Calculations on CsPdF$_{4}$ (P4/mbm) with r²SCAN yield an energy of formation of -2.09 eV/atom.
With r2SCAN+U, we obtain for Ba2TiReO6 (Cmcm) a calculated least direct gap of 1.03 eV.
With r²SCAN, we obtain for BaPdSi$_{3}$ (I-4m2) a net moment of 0.00 μB/atom.
Calculations on Cs2PbO3 (Cmcm) with HSE06 yield a calculated least direct gap of 2.97 eV.
With GGA-PBE, we obtain for La$_{5}$Cu$_{3}$O$_{11}$ (P4/mmm) a volume of 13.9 Å³/atom.
With r2SCANh, we obtain for LiScTiO$_{4}$ (Cm) a calculated least direct gap of 4.51 eV and a density of 3.60 g/cm³.
With r²SCAN, we obtain for InPaF$_{6}$ (Cmme) an energy of formation of -3.52 eV/atom.
Calculations on CsV$_{3}$GeSb$_{4}$ (P6/mmm) with r²SCAN yield a volume of 27.0 Å³/atom.
With r²SCAN, we obtain for Ni$_{2}$TiRuO$_{6}$ (R3) a net moment of 0.20 μB/atom.
With HSE06, we obtain for double perovskite LiSr$_{2}$ReO$_{6}$ (I4/m) a calculated band gap of 3.29 eV.
Calculations on RbCaZr$_{2}$F$_{11}$ (Cm) with r²SCAN yield a calculated band gap of 6.74 eV.
With r²SCAN, we obtain for LuOs$_{2}$IrB$_{2}$ (Cmmm) (no spin) an energy of formation of -0.50 eV/atom.
Calculations on CdZn$_{2}$Se$_{3}$ (Cmc2$_{1}$) with evGW0 yield a calculated band gap of 2.53 eV.
Calculations on CsTiF$_{5}$ (Immm) with r²SCAN yield a calculated least direct gap of 4.92 eV.
Calculations on Ni (Fm-3m) (no spin) with r²SCAN yield a density of 9.38 g/cm³, a cohesive energy of 4.53 eV/atom and a states at Fermi level of 3.422 per eV per atom. Experiment gives Ni (Fm-3m) a cohesive energy of 429 kJ/mol, or 4.45 eV per atom (heat of atomisation). Experiment gives Ni (fcc, Fm-3m) a density of 8.9 g/cm³ (298 K).
With HSE06, we obtain for Li$_{4}$NbO$_{2}$F$_{3}$ (P6$_{3}$/mmc) a calculated least direct gap of 2.78 eV.